Simulation summary

compound, space group, case, theory, remark, result
"HCl adsorbed on Si(100)-(2×1), with one NH2 and one H on each dimer, and every NH2 on the same side of the row", -, "coverage 0.85 per nm², intact", RPBE-D3//r2SCAN+rVV10, "not checked against measurements; at best metastable, as a reacted form is lower in r2SCAN+rVV10", adsorption energy (negative if bound) -0.23 eV
the Al vacancy on Al-terminated D022 Al3V(101), -, "ideal cut, lowest-energy termination", RPBE, not checked against measurements; a lower form of the defect may exist; this ideal face wouldn't be stable in equilibrium, effective formation energy with chemical potentials set by the stoichiometric bulk crystal at 300 °C 0.33 eV
ZB Al0.67Sc0.33N containing titanium dopants on 18.8% of cation sites and compensating cation vacancies at a site fraction of 6.25%, -, "0 GPa, Al20Sc16Ti9N48 quasirandom supercell, single configuration", r2SCAN, not checked against measurements, energy relative to the wurtzite phase 157.2 meV per formula unit
TS for inward diffusion of C at Si-terminated NiSi2(111), -, "2.0 C atoms per nm², between the lowest-energy site up to 2.58 Å below the surface and the lowest-energy site 2.58–5.16 Å below it", rev-vdW-DF2, -, h_C above the clean-surface top atomic plane -3.27 Å; nearest C–Si separation 1.83 Å; nearest C–Ni separation 1.91 Å; net Bader charge of C -2.12 e
"Tc–Ag pair (neutral atoms, isolated)", -, "lowest-lying state found, unrestricted orbitals", scalar-relativistic r2SCAN, -, net unpaired electron count at an internuclear distance of 0.8 Å 2; net unpaired electron count at an internuclear distance of 0.9 Å 2; net unpaired electron count at an internuclear distance of 1 Å 2; net unpaired electron count at an internuclear distance of 1.1 Å 2; net unpaired electron count at an internuclear distance of 1.2 Å 2; net unpaired electron count at an internuclear distance of 1.3 Å 2
"O_i defect in amorphous In-Zn oxide, cation ratio In:Zn = 1:1", -, "at a site where it rests at charge 0 as a peroxide ion, with O bonded to Zn at 2.08 Å, In at 2.18 Å, and O bonded to Zn at 1.96 Å, In at 2.19 Å, Zn at 2.36 Å, Fermi level at the conduction band minimum, against ½O2", r2SCAN, "a learned potential made the glass; not checked against measurements, and a related check on crystals missed; one site in one model", E^f (q = 0) 0.86 eV; E^f (q = -2) -0.29 eV
oxygen vacancy after H addition in the near-interface region of Al2O3 (amorphous) on In2O3(001) (bixbyite), -, depth into In2O3 (bixbyite) from interface 1: 7.3 Å, r2SCAN, one site in one model; shallow levels aren't counted; the passivant doesn't stay bonded at the defect; its depth differs with its charge, ground-state defect charge q for εF at the valence-band maximum of In2O3 (bixbyite) 3 e; q_stable (EF = E_CBM of bixbyite In2O3) 1 e
the gas-phase dissociative electron attachment e⁻ + NEtMe2 → CH3N(CH2)CH2CH3 + H⁻, -, parent molecule: ethyldimethylamine, CCSD(T)//ωB97X-D3(BJ), not checked against measurements, reaction threshold energy from thermochemistry at 0 K 3.20 eV
"OH-containing amorphous SiO2 (OH/Si molar ratio 1/6, cell composition Si36O75H6)", -, "reaction Si-OH + HCl → Si-Cl + H2O of one molecule with one Si-OH bond, at one 1.62 Å bond selected for a low transition-state energy, attacked Si coordinated by 4 O, leaving O by 1 H and 1 Si, Si–O–H angle 118°", PBE0-D3(BJ) on r2SCAN+rVV10 geometries, the glass is a bond-switching model, computed zone-center band gap of the bare supercell before adding the molecule 8.32 eV; computed HOMO–LUMO gap of the reactant-complex cell at Γ 7.57 eV; computed HOMO–LUMO gap of the product cell at Γ 8.26 eV
low-density non-crystalline InGaZnO4 (mass density 5.24 g/cm³), -, "O atom (bonded to 1 In, 1 Ga and 1 Zn; 2.59 Å from the defect) at interstitial H (charge -1; as H on metal; nearest metals In at 1.9 Å, In at 2.1 Å, Ga at 3.1 Å, Ga at 3.1 Å and Zn at 3.4 Å)", r2SCAN, "not checked against measurements; a learned potential made the glass; usually not the lowest form at this charge; without the cell's charged background, about 0.2 eV higher per unit of positive charge; with the core hole its sign may differ", "initial-state contribution to the O 1s binding energy shift from the average over O atoms in the defect-free film -0.49 eV; ΔEB(O 1s, initial state) with respect to the same site in the defect-free cell -0.03 eV"
TiC, "Fm-3m, #225", "vacancy-mediated silicon diffusion, occupying the Ti lattice site, associated with a missing Ti atom", r2SCAN, -, net Bader charge of the Si atom in the transition state 2.13 e; magnetic moment of Si at the transition state 0.0 μ_B; relaxation volume at the saddle point 2.9 Å^3; minimum Si-C distance at the transition state 1.89 Å
aqueous half-reaction [RuOF4(H2O)] + 2 H⁺ + 2 e⁻ ⇌ [RuF4(H2O)2], -, -, PBE0-D3(BJ)/SMD//B3LYP-D4 with no outer waters, the same calculation in ωB97M-V/SMD missed its lab check; the method's mean absolute error on like measurements is 0.38 V, standard half-cell reduction potential versus SHE 1.80 V